- amorphous InGaZnO4 with a low mass density of 5.53 g cm⁻³, Ga atom (bonded to 4 O; 3.63 Å from the defect) at interstitial H (charge -1; as H on metal; nearest metals Ga at 1.5 Å, Ga at 2.5 Å, Zn at 2.8 Å, Ga at 3.3 Å and Ga at 3.4 Å): HSE06 on r2SCAN geometries (remark: such values missed their lab check; a learned potential made the glass; usually not the lowest form at this charge; includes a lasting rearrangement of the glass) nuclear quadrupole coupling constant C_Q of ⁷¹Ga 8.6 MHz